Simulation summary

When NbO4W [#65] (-0.8% axial strain in the [100] direction) is calculated with r2SCAN, the atomic volume is 11.3 Å3/atom.